Q: What does r²SCAN give for Fe at infinite dilution in δ-AuSn (remark: it replaces Au; with a chemical potential of -0.21 eV for the replaced atom)?
A: The heat of solution from its element is 0.57 eV.

Task: estimate the r²SCAN result for W at infinite dilution in AlB2-type B$_2$Ta (remark: it replaces Ta; with a chemical potential of -1.32 eV for the replaced atom).
Answer: heat of solution from its element 0.60 eV

Task: estimate the r²SCAN result for Si at infinite dilution in perovskite AlNTi$_3$ (remark: it replaces Al; with a chemical potential of -0.78 eV for the replaced atom).
Answer: heat of solution from its element -0.88 eV

Task: estimate the r²SCAN result for dilute N-site O ($\mathrm{O_{N}}$) in Cr$_2$N [P-31m] (remark: with a chemical potential of -1.72 eV for the replaced atom).
Answer: heat of solution from its element -2.79 eV